Computed values

InF$_3$(01$\bar{1}$2) facet, ligand transfer F* + HCOOH → HCOO* + HF, which hands HCOO to a top In atom (originally bonded to 6 F), 1.17 nm^2 surface supercell by ωB97M-V//r2SCAN+rVV10 (remark: not checked against measurements; the product has a lower form) -> overall reaction energy, separated reactants to separated products 0.06 eV, product desorption energy 0.41 eV
F-terminated Ge(111) (one F per surface Ge atom), etch step (*Ge)2GeF2 + H(g) → (*Ge)GeHF2 + *Ge• (H• breaking the Ge-Ge back bond; once the site has reacted with 1 F2), supercell cross-section 1.25 nm² by r2SCAN+rVV10 (remark: not checked against measurements; an adsorbed atom starts beneath the surface) -> energy change on forming the product from the separated reactants -1.39 eV, reaction energy from separated reactants to product at the most favorable site found -1.59 eV
CH$_3$OH* → CH$_2$OH* + H* on EtCp-precovered Mo(110) (2.3 EtCp/nm²), cell cross-section 1.75 nm^2 by RPBE//rev-vdW-DF2 (remark: not checked against measurements) -> ΔE$_{rxn}$ (species adsorbed separately) 0.28 eV
the reaction CCCHCHO* → CHCHCC* + O* on Ir(100) by optB88-vdW//rev-vdW-DF2 (remark: not checked against measurements) -> ΔE$_{rxn}$ (species adsorbed separately) -0.25 eV
CH$_3$OH* dissociation to CH$_2$OH* + H* on PF$_3$/Rh(111) with 3.0 PF$_3$ species/nm², cell cross-section 1.01 nm^2 by optB88-vdW//rev-vdW-DF2 (remark: not checked against measurements) -> ΔE$_{rxn}$ (species adsorbed separately) -0.01 eV
surface dissociation step SiClCH3* + * → SiCH3* + Cl* on Co/Si-terminated CoSi2(110) by RPBE//rev-vdW-DF2 (remark: not checked against measurements) -> ΔE$_{rxn}$ (species adsorbed separately) -0.39 eV
reaction Hacac* → acac* + H* on Al/Cu-terminated θ-CuAl2(101), Hacac: acetylacetone (enol), acac: acetylacetonate by rev-vdW-DF2 (remark: not checked against measurements) -> ΔE$_{rxn}$ (species adsorbed separately) -0.96 eV
the reaction MoCp2* + H* → Mo(Cp)* + CpH* on Si-terminated Mo5Si3(110) by r2SCAN+rVV10//rev-vdW-DF2 (remark: this method puts whole depositions too far uphill) -> ΔE$_{rxn}$ (species adsorbed separately) -0.91 eV
the reaction Hf(NH2)CpCl* → HfCpCl* + NH2* on Hf/N-terminated HfN(100) by RPBE//rev-vdW-DF2 (remark: this method puts whole depositions too far uphill) -> ΔE$_{rxn}$ (species adsorbed separately) 0.57 eV
the reaction Ru(cyclo[CH2CHCHCHCHCH])(PhEt)* → Ru(PhEt)* + cyclo[CH2CHCHCHCHCH]* on Ru(10-11), PhEt: ethylbenzene by RPBE//rev-vdW-DF2 (remark: this method puts whole depositions too far uphill; an adsorbate's ring lies on the surface, and has nearly left its metal) -> ΔE$_{rxn}$ (species adsorbed separately) -0.69 eV
the reaction cyclo[CH2CH2CH2CH2CH2]* → cyclo[CH2CH2CH2CH2CH]* + H* on Mo/Si-terminated tetragonal MoSi2(110) by rev-vdW-DF2 (remark: not checked against measurements) -> ΔE$_{rxn}$ (species adsorbed separately) 0.34 eV
splitting of RuH$_2$(PF$_3$)$_2$* into RuH$_2$(PF$_3$)* + PF$_3$* on the mixed aluminum/ruthenium-terminated RuAl(110) surface by rev-vdW-DF2 (remark: this method puts whole depositions too far uphill; a bond is so stretched that an adsorbate may be little more than its pieces; a ligand is bound by another atom than usual) -> ΔE$_{rxn}$ (species adsorbed separately) -0.47 eV
La$_2$O$_3$ glass, reaction La-O + HCl → La-Cl + H-O of one molecule with one La-O bond, one representative scissile bond (2.41 Å), attacked La centre bound to 6 O, leaving-group O bound to 4 La at 95°, 98° and 110° to the scissile bond by PBE0-D3(BJ) on r2SCAN+rVV10 geometries (remark: the same calculation in r2SCAN+rVV10 missed its lab check on reaction energies; a learned potential made the glass; other bonds change too; the search is unsure in glasses with a metal; the molecule falls apart with no barrier; the attacked bond doesn't fully break) -> reaction energy relative to the gas-phase molecule and the pristine glass (negative = exothermic) -1.73 eV
reaction Ti(CH3CH(CH3)O)4* → Ti(CH3CH(CH3)O)3(CH3C(CH3)O)* + H* on Si-terminated C54-TiSi2(111) by rev-vdW-DF2 (remark: this method puts whole depositions too far uphill) -> ΔE$_{rxn}$ (species adsorbed separately) 0.66 eV
amorphous SiO$_2$ with an areal OH density of 4.1 groups/nm², reaction O-H* + O-Cu(dmap)* → (O)2Cu* + Hdmap (later ligand exchange; following O-H* + Cu(dmap)2 → O-Cu(dmap)* + Hdmap; the grafted Cu is bonded to one O of the surface; dmap = 1-dimethylamino-2-propoxo), periodic surface cell, 1.45 nm² by HSE06-D3(BJ)//r2SCAN+rVV10 with a CCSD(T) cluster correction (remark: not checked against measurements; may be largely strain; one patch of a glass that a learned potential made) -> reaction energy with products still adsorbed -0.32 eV
β-Si$_3$N$_4$(0001) slab capped with 6.0 NH$_2$/nm² and 6.0 NH/nm², etch step (*N)2(*NH)Si(CH3) + HF(g) + H2O(g) → (*N)2SiF(CH3)···*NH2 + H2O(g) (HF adding across the Si-N back bond (to *NH), with H2O as the proton's relay), supercell cross-section 1.50 nm² by HSE06-D3(BJ)//r2SCAN+rVV10 (remark: not checked against measurements) -> overall reaction energy (isolated reactants to isolated products) 0.71 eV, rxn energy (sep. reactants → sep. products, best site found) 0.56 eV, reaction energy from separated reactants to adsorbed products 0.03 eV